First-principles data

interstitial H at the coincidence interface of tetragonal MoSi2(110) with β-Si3N4(0001), most energetically favourable site, 1 impurity atom per 0.53 nm², cell matching 3:1, misorientation 29.9°, strain on Si₃N₄ 3.1%/2.8%; r²SCAN (remark: an idealized interface, with no sites tried inside the Si3N4); r_min(H–N) measured from the solute 1.02 angstrom; Bader charge on the H solute atom 0.38 e; Voronoi polyhedral volume of the H solute atom 13.7 Å^3